Computed values

r²SCAN predicts that a freestanding 3.91-nm-thick (111)-oriented thin film of aluminum (Al) in Fm-3m (17 atomic layers thick, [1-21] transport direction, T = 300 K) (remark: not checked against measurements) has a Sharvin conductance per unit width of 59.5 G₀/nm, a ballistic conductance per unit cross-sectional area of 1.18 ×10¹⁵ S/m², a ballistic conductance per area normalized to the bulk value of 0.827 and a σ/σ_bulk in the constant relaxation time approximation with τ = τ_bulk of 0.691.

RPBE//r²SCAN+rVV10 predicts that the etch step (*N)SiF3 + HF(g) + NH3(g) → *NH + NH3(g) + SiF4(g) (HF breaking the last Si-N back bond, with NH3 as the proton's relay; once the site has reacted with 2 HF; the site also has a dative bond to *NH2) on amorphous Si3N4 with NH2 and NH surface densities of 4.3 and 4.3 nm⁻² (Si site with initial bond lengths Si–F 1.61, 1.61 and 1.63 Å, Si–N 1.73 and 2.15 Å, cleavage of the 1.73 Å bond, 1.16 nm² surface cell) (remark: r2SCAN+rVV10 missed its lab check on barriers; a higher saddle may lie on the way; its edge-sharing tetrahedra may be unusually reactive; one patch of a glass that a learned potential made; one site of one small amorphous model; the surface is metastable, as it has a lower form) has an activation energy E_a with respect to the adsorbed reactant state of 0.96 eV and an E(TS) − E(separated reactants) of 0.28 eV.

optB88-vdW//rev-vdW-DF2 gives cyclo[C(CCH)CHCH(O)CHCH]* + O* → cyclo[C(CC)CHCH(O)CHCH]* + OH* on Ru(10-11) (remark: the same calculation in rev-vdW-DF2 missed its lab check) a reaction barrier referenced to the separately adsorbed reactants of 1.70 eV.

r²SCAN+rVV10 gives the clean (100) surface of MgO following HF adsorption to a coverage of 8.5 molecules/nm² (cell area 1.41 nm²) (remark: a rebuilt layer, which a real surface needn't reach) a mean Bader charge of lifted surface O bonded to 2 H from the added atoms, before modification of -1.74 e, a mean Bader charge after the modification, lifted surface O bonded to 2 H of the added atoms of -1.25 e, a mean intact O–Mg back-bond length prior to modification for a raised surface O atom that binds 2 added H of 2.098 angstrom and a mean d(O–Mg) of intact back bonds after modification (lifted surface O bearing 2 added H) of 2.113 angstrom.

rev-vdW-DF2 gives the band of the wag of GeH2 bonded to two Si (mixed with the twist of GeH2 bonded to two Si; one mode per cell) at the reacting site before the step Cl* + H* → HCl(g) (with both atoms from the first of two neighbouring top atoms that aren't dimerised (SiH-Cl and GeH-H); each site atom also has an outer H) on Si(001)-2×1 with all other surface sites capped by H (simulation cell of 2.4 nm²) a band position (harmonic approximation) of 559 cm-1.

r²SCAN ΔSCF on r²SCAN+rVV10 geometries gives a Si atom (in C5H13O2Si; bonded to 2 O and C, and to 2 Mo of the surface) of reacted Si(nPr)(OMe)3 (split into C5H13O2Si (on Mo) and CH3O (on Mo)) on bare Mo(110) surface (0.65 nm⁻² coverage) (remark: not checked against measurements; other products may be lower) a core-level Si 2p3/2 binding-energy shift (relative to Si bonded to 3 O and C in gaseous Si(nPr)(OMe)3, after adding the adsorbate-free surface's work function) of -1.63 eV, an initial-state part of the Si 2p3/2 shift (relative to Si bonded to 3 O and C in gaseous Si(nPr)(OMe)3, after adding the adsorbate-free surface's work function) of 1.39 eV and a final-state (screening) part of the Si 2p3/2 shift (relative to Si bonded to 3 O and C in gaseous Si(nPr)(OMe)3, after adding the adsorbate-free surface's work function) of -3.02 eV.

r²SCAN predicts that Cl_i in a-In-Ga-O (In:Ga = 1:5) (position occupied in the -1 charge state by chloride, with bond distances of 2.54 Å (In–Cl) and 2.66 Å (Ga–Cl), ε_F at the CBM, Cl chemical potential taken from ½Cl2) (remark: a learned potential made the glass; not checked against measurements; one site in one model) has a formation energy in charge state -1 of -0.76 eV.

r²SCAN+rVV10 predicts that B-doped layered hexagonal Al0.67Sc0.33N (12.5% of cation sites, layers held flat) (σ = 0, single SQS configuration, Al26Sc16B6N48) (remark: not checked against measurements) has a unit-cell dimension a of 3.359 angstrom and a c-axis lattice parameter of 4.462 angstrom.

PBE0-D3(BJ) predicts that the gas-phase reaction CoCp2 + H2O → CoCp(OH) + CpH (remark: a ground state's spin is unsure) has a size of the imaginary frequency along the reaction coordinate at the transition state of 1075 cm-1, a length of the O-H bond being cleaved at the first-order saddle point of 1.349 angstrom, a length of the Co-C bond being cleaved at the first-order saddle point of 3.049 angstrom, a C-H distance of the forming bond at the TS of 1.291 angstrom and a Co-O distance of the forming bond at the TS of 1.869 angstrom.

HSE06 ΔSCF on r²SCAN geometries gives the Si_Ga defect in CuAu-I ordered In0.5Ga0.5As (In and Ga in alternate (001) planes (the real alloy is mostly random), charge +1, atom: In with 4 As at 2.62 to 2.66 Å, 4.2 Å from the defect) (remark: such values missed their lab check, which had only other elements; one k-point can split like atoms by about 0.3 eV) an In 3d core-level binding energy shift from the defect-free crystal of 0.26 eV.

PBEsol (partly with r²SCAN force constants) + T-matrix gives the O_C defect in 4H-silicon carbide (polytype 4H, h site of the C sublattice, defect charge +1, spin moment 1 μ_B) (remark: not checked against measurements; the defect's scattering is probably a little low; a weak resonance can come from the cell's size; leaves out scattering by the defect's spin or reorientation; from a small supercell, whose images affect the defect strongly) a resonance frequency for phonon scattering of 5.2 THz.

PBEsol ΔSCF on r²SCAN+rVV10 geometries gives a C atom (bonded to 3 H and Si; one of 3 alike) of intact adsorbed SiMe3(OMe) on amorphous Al2O3 with 7.2 OH groups/nm² (0.90 nm⁻² coverage) (remark: its lab check passed, but had no case like this; one small patch, and a learned potential made the glass; the surface is metastable, as it has a lower form) a C 1s BE (vs. E_vac of the adsorbate-free surface, one-point calibration to experiment) of 289.84 eV.

r²SCAN gives an O atom (bonded to 1 In and 3 Zn; 3.74 Å from the defect) at interstitial H (charge +1; as a hydroxyl; nearest metals Zn at 2.3 Å, Zn at 2.5 Å, Ga at 2.5 Å, In at 2.9 Å and Ga at 3.0 Å) in amorphous mixed oxide of indium, gallium and zinc in the atomic proportions 1:1:2 (remark: such values missed their lab check; a learned potential made the glass) a ¹⁷O QCC (C_Q) of -2.72 MHz and a η (EFG) of 0.84.

optB88-vdW//rev-vdW-DF2 gives the (111) surface plane of platinum silicide (PtSi) in Pnma (outer planes as cut: Pt/Si/Si/Pt at depths of 0.0/0.1/0.2/0.3 Å, axes: 5.7 × 3.6 × 6.0 Å) (remark: not checked against measurements) a surface energy σ of 1.4 J/m^2.

r²SCAN gives a free-standing 0.78 nm thick (111) film of RuAl in Pm-3m (9 atomic layers, both faces Al-terminated, with 6.5 H atoms/nm² adsorbed in an ordered layer on the top face, 300 K, current along [10-1], by projection on atomic spheres) a fraction of the ballistic conductance carried by the adsorbed H atoms of 0.4 %, a proportion of the total ballistic conductance G_bal in atomic plane 1 from the top (a plane of aluminum) of 2.6 %, a proportion of the total ballistic conductance G_bal in atomic plane 2 from the top (a plane of ruthenium) of 29.9 %, a proportion of the total ballistic conductance G_bal in atomic plane 3 from the top (a plane of aluminum) of 1.3 %, a proportion of the total ballistic conductance G_bal in atomic plane 4 from the top (a plane of ruthenium) of 14.3 % and a proportion of the total ballistic conductance G_bal in atomic plane 5 from the top (a plane of aluminum) of 0.7 %.

a mean-field microkinetic model on r²SCAN+rVV10//rev-vdW-DF2 (worse than guessing on published processes) gives Rh growth on the Rh(111) surface by thermal ALD with Rh(EtCp)(cod)/O2 cycles (doses: 10 Pa for 2 s then 100 Pa for 10 s, with 5 s purges, cod: 1,5-cyclooctadiene) (remark: this model missed its lab check; depends on steps whose barriers are unknown; the model has no sink for the precursor's carbon, so any that stays limits growth; the slab's lower magnetic state isn't used; self-limited growth, with solid C favoured) a net Rh GPC at 200 °C of 0.62 atoms/nm².

ωB97X-D3(BJ) predicts that gaseous Co(O2CH) (name: (formato)cobalt) has a shortest central atom–ligand distance d(Co–O) of 2.040 angstrom, a maximum centre-to-ligand Co–O distance of 2.086 angstrom and an angle O-Co-O of 65 °.

transition-state theory on rev-vdW-DF2//r²SCAN+rVV10 predicts that the reaction [O]* + Mo(CO)6 → [O]Mo(CO)5* + CO at a full inhibitor layer of CF3COOH (bound by CF3COOH → C2OF3* + O* + ½ H2; 3.4 per nm²) on pristine W(110) (at a gas pressure of 10 Pa, in a 1.48 nm² simulation cell) (remark: not checked against measurements; with estimated vibrations) has an E_a,des of the gaseous product at 250 °C (Arrhenius) of 0.74 eV and a log10 of the desorption rate constant of the gaseous product in s⁻¹ at 250 °C of 10.9.

HSE06 on r²SCAN geometries predicts that an O atom (bonded to 2 In and 2 Ga; 3.68 Å from the defect) at an O vacancy (charge +2; the missing O was bonded to 2 In and 1 Ga; nearest metals Ga at 2.1 Å, In at 2.4 Å, In at 2.7 Å, Ga at 3.0 Å and Ga at 3.4 Å) in a-InGaO (In:Ga = 1:2) (remark: such values missed their lab check; a learned potential made the glass) has a ¹⁷O QCC (C_Q) of 2.64 MHz.

harmonic transition-state theory on RPBE//rev-vdW-DF2 predicts that the splitting of adsorbed SiH2F into adsorbed SiH2 and one fluorine adatom on the silicon-terminated (10-11) plane of hexagonal MoSi2 (remark: the surface itself rearranges; a pose with a barely broken bond is lower; further bonds break past the saddle) has a decadic logarithm of the forward rate coefficient in s⁻¹ at 200 °C of 11.5, a decadic logarithm of the forward rate coefficient in s⁻¹ at 300 °C of 11.6 and a decadic logarithm of the forward rate coefficient in s⁻¹ at 400 °C of 11.8.

HSE predicts that the Ga_Nb defect in B-niobium(V) oxide in C2/c (remark: a further charge may be stable) has a highest stable charge state of 0.00 e and a lower limit of the stable charge states of -2 e.

ωB97M-V/SMD//B3LYP-D4 predicts that the intermediate in the aqueous cleavage of the Si-N bond of Si(NH2)-NH at a corner of the cage Si4(NH)6, whose other corners bear H (a cluster model of silicon nitride) by OH⁻ (3 further explicit waters, etchant at 1 mol/L, associative path; at this point: adduct) has a Wiberg index of the scissile Si–N bond to the leaving group of 0.68, an intrinsic atomic orbital partial charge on the central silicon atom of 1.67 e, a partial charge on the leaving nitrogen from intrinsic atomic orbital analysis of -1.18 e and a Wiberg bond order (WBO) of the new silicon–oxygen bond of 0.50.

scalar-relativistic MP2 gives the isolated neutral H–I diatomic system (lowest state identified, atoms colliding head-on, vs. initial relative kinetic energy) (remark: not checked against measurements) a closest-approach distance at 1 eV of 1.151 angstrom, a closest-approach distance at 3 eV of 1.091 angstrom, a closest-approach distance at 10 eV of 0.960 angstrom, a closest-approach distance at 30 eV of 0.778 angstrom, a closest-approach distance at 100 eV of 0.543 angstrom and a closest-approach distance at 300 eV of 0.3613 angstrom.

B2GP-PLYP-D3(BJ)//ωB97X-D3(BJ) predicts that the gas-phase dissociative electron attachment e⁻ + PI3 → PI2⁻ + I (remark: not checked against measurements) has a 0 K thermochemical threshold energy of -0.13 eV.

HSE gives Al migration by the interstitial mechanism in zinc-blende InP in F-43m (path: the lowest for long-range travel, charge +3) an E_mig of 1.69 eV.

rev-vdW-DF2 predicts that the oxygen atom adsorbed on the Al/Rh termination of RhAl(110) (adsorbate density 5.3 O nm⁻² (4/cell), lowest-energy position of the weakest-bound atom, remaining adsorbates on the surface) has a vertical position of O above the clean surface's outermost atoms of 1.13 angstrom, a nearest-neighbor O–Al distance of 1.79 angstrom, a distance between O and its nearest O neighbour in the adsorbed layer of 3.06 angstrom and a QTAIM charge of O of -1.43 e.

ωB97M-V/SMD//B3LYP-D4 predicts that the reaction in which aqueous F⁻ cleaves the Si-H bond of Si(OH)3-H (3 extra explicit H2O, [etchant] = 1 M, associative pathway) (remark: this method missed its lab check) has a gas-phase ΔE_el part of the activation Gibbs energy at 25 °C of -61.5 kJ mol⁻¹, a continuum solvation component of the Gibbs free energy barrier at 25 °C of 70.7 kJ mol⁻¹, a ΔZPE‡ at 25 °C of 6.3 kJ mol⁻¹, a thermal enthalpy term in the activation free energy at 25 °C of -6.0 kJ mol⁻¹ and an entropic contribution (−TΔS‡) to the Gibbs free energy of activation at 25 °C of 64.4 kJ mol⁻¹.

r²SCAN + Landauer transport predicts that the contact between (111)-oriented fcc Ir and (110)-oriented Os2Al3-type Ru2Al3 (written bottom/top, 15:3 surface unit cells matched, mismatch strain up to 2.1%, each crystal twisted by 25° from the previous one (close-packed rows)) (remark: this method missed its lab check on sharp joins of pure metals; an idealized interface) has a resistance-area product of 2.10 fΩ m², a mean probability of electron backscattering into the lower Ir for incidence from that side of 84.3 %, a mean electron reflection probability for incidence from the upper Ru2Al3 of 41.5 % and a Landauer conductance per unit area of 0.2998 ×10¹⁵ S/m².

r²SCAN predicts that polar orthorhombic (Pca2_1) Hf0.5Zr0.5O2, Al on 6.25% of cation sites, Si on 3.12% of cation sites, compensating O vacancies on 1.56% of O sites (fully relaxed, one Zr15Hf14Al2SiO63 special quasirandom structure (SQS), single-domain, x_1 along the long axis and x_3 along P, with P referenced to fluorite) (remark: not checked against measurements; the polar phase is strongly distorted) has an elastic constant C44 of 75 GPa, an elastic constant C55 of 32 GPa and an elastic constant C66 of 79 GPa.

scalar-relativistic LDA predicts that the isolated neutral Si–Sr diatomic system (lowest-energy electronic solution found, vs. two non-interacting atoms) (remark: not checked against measurements) has an interaction energy ΔE_int at 1.8 Å of 3.877 eV, an interaction energy ΔE_int at 2 Å of 1.336 eV, an interaction energy ΔE_int at 2.2 Å of -0.085 eV, an interaction energy ΔE_int at 2.4 Å of -1.101 eV and an interaction energy ΔE_int at 2.6 Å of -1.738 eV.

r²SCAN-D4/SMD//B3LYP-D4 gives the aqueous reaction HCl + Ti(OH)2(OOH)(NHTi(OH)3) → TiCl(OH)2(OOH) + Ti(OH)3(NH2) (undissociated molecules at 1 mol/L in pure water, no explicit solvent) (remark: checked against only a few measurements) a free energy of reaction ΔG_r (T = 25 °C) of -80.9 kJ mol⁻¹.

PBE0-D3(BJ)//ωB97X-D3(BJ) predicts that the gas-phase electron-impact dissociative ionization AsOI2 + e⁻ → O⁺ + AsI2 + 2e⁻ (remark: not checked against measurements) has a 0 K thermochemical threshold energy of 17.21 eV.